First-principles data

HfPtPdCu (I-4m2) by r2SCAN+SOC → density of states within about 0.2 eV of the Fermi level 0.348 states/eV per atom, mean Fermi velocity 5.728 10⁵ m/s
HgSnSe (Cmme), (001) in-plane biaxial strain of -2% by r2SCAN → density of states within about 0.2 eV of the Fermi level 0.138 states/eV per atom
hexagonal hafnium diboride, (10-10) in-plane biaxial strain of +2.25% by OFR2 → density of states within about 0.2 eV of the Fermi level 0.097 states/eV per atom, energy relative to the unstrained cell 17.85 meV/atom, mean in-plane stress, positive in tension 12.75 GPa
Y2FeZnC (P4/mmm), +3.6% uniaxial deformation along [110] by HSE12s → density of states within about 0.2 eV of the Fermi level 0.404 states/eV per atom, energy relative to the unstrained cell 7.716 meV/atom, uniaxial stress, positive in tension 3.910 GPa
MgWPt2 (P4/mmm) by PBEsol → density of states within about 0.2 eV of the Fermi level 0.505 states/eV per atom, shear modulus (Hill average) 108.4 GPa, Young's modulus (Hill average) 274.2 GPa, elastic constant C11 422.2 GPa, elastic constant C12 47.92 GPa, elastic constant C13 134.0 GPa
Sc2GeTe (R3m) by r2SCAN → density of states within about 0.2 eV of the Fermi level 0.181 states/eV per atom, mean Fermi velocity 3.953 10⁵ m/s, Drude plasma energy (mean over directions) 1.831 eV, Drude plasma energy (in the basal plane) 1.580 eV, Drude plasma energy (along c) 2.251 eV, resistivity times mean free path, ρλ (mean over directions) 69.60 10⁻¹⁶ Ω m²
TaMoAuPt (Pmmm) by WC → density of states within about 0.2 eV of the Fermi level 0.927 states/eV per atom, mean Fermi velocity 3.373 10⁵ m/s
HfMo3N4 (I4/mmm) by r2SCAN+D3(BJ) → density of states within about 0.2 eV of the Fermi level 0.624 states/eV per atom
TaBrCl (P3m1) by rVV10 → density of states within about 0.2 eV of the Fermi level 0.414 states/eV per atom, mean Fermi velocity 5.381 10⁵ m/s, shear modulus (Hill average) 9.91 GPa, Young's modulus (Hill average) 27.77 GPa, elastic constant C11 116.6 GPa, elastic constant C12 90.03 GPa
Ge2Ga2Se5 (R3m) by TASK → density of states within about 0.2 eV of the Fermi level 0.145 states/eV per atom
PdNO2F6 (Cmmm), external pressure of 1.5 GPa by PBEsol+SOC → density of states within about 0.2 eV of the Fermi level 0.603 states/eV per atom, largest spin moment on one atom 0.347 μB, largest orbital moment on one atom, in size 0.088 μB
CaLaZr2O6 (R32) by WC → density of states within about 0.2 eV of the Fermi level 0.438 states/eV per atom
BaLaZn2Si2 (P-3m1), (0001) in-plane biaxial strain of +2% by r2SCAN+D3(BJ)-ATM+SOC → density of states within about 0.2 eV of the Fermi level 0.537 states/eV per atom, energy relative to the unstrained cell 8.671 meV/atom, mean in-plane stress, positive in tension 2.777 GPa
NiGe (P4/nmm), -4.5% biaxial strain in the (110) plane, other dimensions held by HISS → density of states within about 0.2 eV of the Fermi level 0.199 states/eV per atom, mean Fermi velocity 8.784 10⁵ m/s, energy relative to the unstrained cell 84.94 meV/atom, mean in-plane stress, positive in tension -27.60 GPa
LaPt3Ga4 (P4/mmm) by PBEsol → density of states within about 0.2 eV of the Fermi level 0.468 states/eV per atom
BaAsF (Cmcm), -2% biaxial strain in the (001) plane by r2SCAN+SOC (remark: doubtful) → density of states within about 0.2 eV of the Fermi level 0.158 states/eV per atom